Simulation summary

DFT (PBEsol) predicts that dual cation-doped m-ZrO2 (P21/c) with La on 6.25% and Ge on 3.12% of cation sites and charge-compensating vacancies on 1.56% of O sites (zero external stress, random alloy modelled by one Zr29La2GeO63 SQS) (remark: not checked against measurements) has a shortest edge of the pseudocubic cell of 5.178 Å, a middle edge of the pseudocubic cell of 5.232 Å and a longest edge of the pseudocubic cell of 5.325 Å.
harmonic transition-state theory on r2SCAN+rVV10//rev-vdW-DF2 predicts that the reaction Ni(CO)* → Ni* + CO* on Ni-terminated δ-Ni2Si(100) (axes b < a < c) (remark: the same calculation in rev-vdW-DF2 missed its lab check on barriers) has a log10 of the forward rate constant in s⁻¹ (200 °C) of 7.8, a log10 of the forward rate constant in s⁻¹ (300 °C) of 8.6, a log10 of the forward rate constant in s⁻¹ (400 °C) of 9.2 and a log10 of the backward rate constant in s⁻¹ (300 °C, per site at unit coverages) of 9.2.
RPBE//rev-vdW-DF2 predicts that the reaction Ti(NH3)CpCl2* → Ti(NH2)CpCl2* + H* on N/Ti-terminated TiN(100) has an activation barrier from the adsorbed reactant of 1.04 eV.
optB88-vdW//rev-vdW-DF2 gives the elementary step HCN* + * → CN* + H* on CoSi2(111) with Si termination (remark: not checked against measurements) a reaction energy (each species adsorbed separately) of 0.30 eV.
r2SCAN+rVV10 predicts that the reaction BuNH2 → C4H10N* + H* (by N-H scission, opening one of the surface's Si-O bonds; BuNH2 = butylamine) on methylated amorphous SiO2 (a model of SiOCH), with 2.8 Si-CH3 and 1.4 OH per nm² (1.45 nm² cell) (remark: one patch of a glass that a learned potential made; the slab may have a lower form) has a length of the new H-O bond in the product of 0.99 Å and a length of the new N-Si bond in the product of 1.73 Å.
BEEF-vdW on rescaled rev-vdW-DF2 geometries gives substitutional Zn at a site 4.6 Å below the Mo(100) surface (remark: the same calculation in rev-vdW-DF2 missed its lab check on pure metals) a substitution energy (Zn taken from solid Zn, Mo returned to solid Mo) of 0.88 eV.
r2SCAN meta-GGA predicts that an extra F atom in amorphous Ti35Si22N43 (in one cell, at the most stable site, with nearby atoms Ti 2.02, Ti 2.02, N 2.59 Å away, without zero-point energy) (remark: not checked against measurements; a learned potential made the glass) has a solution energy at the most stable site (per atom, from F2 gas) of -4.31 eV.
rev-vdW-DF2 gives cyclo[C(CH3)(NCH3)N(CH3)Si](ads) on Ir(111) (remark: this method missed its lab check) a formation energy (against CH4(g), NH3(g), SiH4(g) and H2(g)) of 1.58 eV.
r2SCAN+rVV10 on rescaled PBEsol geometries gives the (2 1 -1) surface of MoSi2 (C11b structure, unreconstructed, vicinal to (110), third lowest-energy edge termination in PBEsol at midway chemical potentials, whose least coordinated atom is Mo with 5 neighbours, with 1 fewer Si atom per period than the crystal and its terraces would have) (remark: not checked against measurements) a surface energy (chemical potentials midway between the pure elements' limits) of 3.31 J/m².
rev-vdW-DF2//PBE0-D3(BJ) gives the gas-phase reaction CH2CO → CH2 + CO (remark: not checked against measurements) a reaction enthalpy at 298 K of 369.7 kJ/mol.
RPBE on rescaled rev-vdW-DF2 geometries gives substitutional P at a site 4.6 Å below the Pt(111) surface (remark: the same calculation in rev-vdW-DF2 missed its lab check on pure metals) a substitution energy (P taken from gaseous PH3 minus 3/2 H2, Pt returned to solid Pt) of -0.04 eV.
r2SCAN on r2SCAN+rVV10 geometries predicts that an F atom (in F4W; bonded to W; one of 2 alike) of the adsorbed product of the step WF5* → WF4* + F* (earlier: WF6 dissociates at its bond to F) on bare Ru(0001) surface (surface coverage 0.99 nm⁻²) (remark: the product may have lower forms) has a Bader charge of F (ground state) of -0.61 e, a Bader charge of F (with the core hole, counting its charge) of 0.02 e and an adsorbate's gain of Bader electrons with the core hole (which overstates the charge transfer) of 0.80.
r2SCAN meta-GGA gives Ta on Si's site in α-Si3N4 (space group P31c) (on the 6c site with 4 N neighbours at a mean 1.74 Å) (remark: the spin is unsure) a local moment on the Ta atom (charge -1, in its PAW sphere) of 1.17 μB and a local moment on the Ta atom (charge -4, in its PAW sphere) of 0.49 μB.
rev-vdW-DF2 gives the AbA CaC AbA configuration of a WS2/MoS2/WS2 heterostack (bottom → top) (site letters run upward, cations lowercase and anions uppercase, layers constrained to equal in-plane lattice constants) (remark: not checked against measurements) a spacing between the facing atomic planes of layers 1 and 2 (from the bottom) of 3.036 Å and a spacing between the facing atomic planes of layers 2 and 3 (from the bottom) of 3.036 Å.
PBEsol ΔSCF on r2SCAN+rVV10 geometries predicts that a surface Si atom (bonded to 3 Si, and to Hf of the adsorbate; 0.2 Å above the adsorbate-free surface's top heavy atom) beside the adsorbed product of the step Si-H* + Hf(NEtMe)4 → Si-Hf(NEtMe)3* + HNEtMe on Si(111) slab with every first-layer Si singly terminated by H (surface coverage 0.87 nm⁻²) (remark: its lab check passed, but had no case like this; the product may have lower forms) has a core-level Si 2p3/2 binding energy (from the vacuum level of the adsorbate-free surface, calibrated to one measured line) of 103.79 eV and a core-level Si 2p3/2 binding-energy shift (relative to the substrate's own line) of -0.34 eV.
RPBE//rev-vdW-DF2 gives TaBr3/TaSi2(10-12) (Si-terminated) (remark: the same calculation in rev-vdW-DF2 missed its lab check; the surface itself rearranges) an adsorption energy (negative if bound) of -3.17 eV and a formation energy (against Ta(s), HBr(g) and H2(g)) of -3.42 eV.